compound	space group	system	functional	remark	result
Ba2MgCdZn2Se6	C2/m	-	HSE	doubtful	m_e* 0.38 m_0
tetragonal Sn2AuCu2Ag	I4mm	-	vdW-DF-cx	-	DOS within ~0.2 eV of E_F 0.301 states/eV per atom
tetragonal GeSiO4	I4_1md	-1% uniaxial deformation along [110]	GW (G0W0 from r2SCAN)	-	calculated bandgap 6.14 eV
monoclinic CaSrN4	C2	+1% uniaxial deformation along [010]	HSE	-	calculated bandgap 0.00 eV
tetragonal YBaF5	P4/mmm	ε_biax = -0.75% in the (001) plane	HSE06+BSE	-	E_b (lowest direct exciton) 1.203 eV; index of refraction at 589 nm (excitons included) 1.685
NaAg2InCl6	R3	-3% biaxial strain in the (0001) plane	WC	-	calculated minimum vertical band gap 1.424 eV
monoclinic Mo2SeTe3	Pm	+3% strain along [100], no Poisson relaxation	LDA	-	DOS within ~0.2 eV of E_F 0.402 states/eV per atom; elastic strain energy 9.992 meV/atom; uniaxial stress (tension positive) 4.470 GPa
rhombohedral Zn3Sc2Ge	R-3m	-	GGA-PBEsol	-	formation energy -0.45 eV per atom
tetragonal AlZn2KO4	I-42m	-	r2SCAN+D4	-	mean atomic volume 12.3 A^3/atom
PtAg2In	I-4m2	-	HSE	-	mean atomic volume 17.5 A^3/atom
hexagonal K3P	P6_3/mmc	-	GGA-PBEsol	without LO-TO splitting	top zone-centre optical mode 171 cm⁻¹
hexagonal Ti3Ta2HfN6	P-6m2	-	r²SCAN	-	ρ(300 K) 66.7 μΩ·cm
monoclinic ZnN6	C2	-	PET-OMat-S (machine-learned potential)	-	mean atomic volume 15.4 A^3/atom
orthorhombic AlAu2MgCa	F222	-	r²SCAN	-	mean atomic volume 21.2 A^3/atom
NiAs-type ScTe	P6_3/mmc	ε_biax = +1% in the (11-20) plane	r²SCAN	-	wavenumber of the lowest-lying optical phonon at the Brillouin zone centre (negative if imaginary) 116.2 cm⁻¹
monoclinic ScInO2	C2/m	-	LDA	-	mean atomic volume 14.9 A^3/atom
tetragonal Ba2KSbO	P4/mmm	-	BLYP+D3	-	m_e* 0.14 m_0
monoclinic SnCaSr2Te2Se2	P2/m	under +2.4% shear between [001] and [010]	mBJ	-	calculated minimum vertical band gap 2.204 eV
cubic HfRbCsCl6	F-43m	-	SG4	-	formation energy -1.97 eV per atom
orthorhombic Hg3MgO4	Pmmm	-	GGA-PBEsol	without LO-TO splitting	top zone-centre optical mode 453 cm⁻¹
Nb4Rh4SbP3	P-43m	-	optB88-vdW	-	DOS within ~0.4 eV of E_F 0.914 states/eV per atom
Ba5SnS6	C2/m	-	GGA-PBEsol	-	calculated bandgap 1.70 eV
AsSb3Se4Te2	Pm	-	LDA	-	formation energy -0.14 eV per atom
Hf2Nb4CN5	P3m1	-	GGA-PBEsol	-	mean atomic volume 10.9 A^3/atom